compound, space group, functional, result
MnSb4Se7, "Cm, No. 8", r²SCAN+rVV10, Mn spin moment magnitude (with SOC) 4.32 μB
rubidium cerium neptunium sulfide (Rb3CeNp3S8), "R-3m, No. 166", r²SCAN+rVV10, Ce spin moment magnitude (with SOC) 0.80 μB; Np spin moment magnitude (with SOC) 3.32 μB; total spin moment M_spin with spin–orbit coupling (SOC) 11.61 μB per formula unit
BiCu2O2(PO4), "Pnma, No. 62", r²SCAN+U, Cu spin moment magnitude (with SOC) 0.70 μB
lithium europium antimonide (LiEuSb), "Pnma, No. 62", r²SCAN+rVV10, Eu spin moment magnitude (with SOC) 6.85 μB; total spin moment M_spin with spin–orbit coupling (SOC) 6.98 μB per formula unit